DFT results

r2SCAN predicts that SrRhCoSnSi (Imm2) has a calculated bandgap of 0.00 eV.

HSE12 gives Pt2PdNi3 (P3m1, No. 156) a calculated bandgap of 0.00 eV.

r2SCAN predicts that Sr4Sn3O10 (I4/mmm) (+0.8% biaxial strain in the (100) plane) has a calculated bandgap of 2.49 eV.

HISS gives C6H5ClN2 (P-1) (at 6 GPa) a calculated bandgap of 3.61 eV.